Simulation summary

| Formula | Space group | Functional | Theoretical band gap in the presence of spin-orbit coupling [eV] |
|---|---|---|---|
| HfI3 | No. 193 | HSE06 | 0.00 |
| CuAu12Zn3 | P4/mmm | r²SCAN | 0.00 |
| HfMgS4Sc | No. 74 | r²SCAN | 0.00 |
| As4AuCu3La2 | No. 115 | r²SCAN | 0.00 |
| BaSrAg2Bi2 | P-3m1 | HSE06 | 0.00 |
| Ga2InPt | No. 63 | r²SCAN | 0.00 |
| HfZr2Pd4Sb4 | Pm | r²SCAN | 0.00 |
| LaPdSb | No. 186 | HSE06 | 0.00 |
| Ca3O6Pt | No. 148 | r²SCAN | 0.00 |
| Y5Rh4Ir | P4/mmm | r²SCAN | 0.00 |
| AlIrO6Pd | No. 163 | r²SCAN | 0.00 |
| Ir3MnNp2 | No. 166 | r²SCAN | 0.00 |
| Y6BiAs3P2 | C2/m | r²SCAN+rVV10 | 0.00 |
| PtTeI2 | P21/m | r²SCAN+rVV10 | 0.00 |
| IrRh6Zn | No. 123 | r²SCAN | 0.00 |
| Al5Au5Ba2 | No. 38 | r²SCAN | 0.00 |
| AgCl7Pb2Rb | No. 119 | r²SCAN+rVV10 | 0.00 |
| Nb12GaSn3 | Pmmm | r²SCAN | 0.00 |
| Hf6TiZr | No. 38 | r²SCAN | 0.00 |
| Sr2AgAu6Ge | C2/m | r²SCAN | 0.00 |
| Au2Sn3Sr | No. 12 | r²SCAN | 0.00 |
| CdHgOSe | No. 29 | r²SCAN | 0.00 |
| In3Pt | No. 62 | r²SCAN | 0.00 |
| CePdSn | No. 189 | r²SCAN | 0.00 |
| Hf2N3Sc2 | No. 12 | r²SCAN | 0.00 |
| Pt2Rh2W | No. 12 | r²SCAN | 0.00 |
| As2Ca2Te | No. 139 | HSE06 | 0.00 |
| Ta4GeP | P4/mcc | r²SCAN | 0.00 |
| Bi2HgSn2 | No. 127 | HSE06 | 0.00 |
| B4Os4U | No. 142 | r²SCAN | 0.00 |
| Ge4Pt3 | No. 166 | r²SCAN | 0.00 |
| BiGaMg14 | No. 187 | r²SCAN | 0.00 |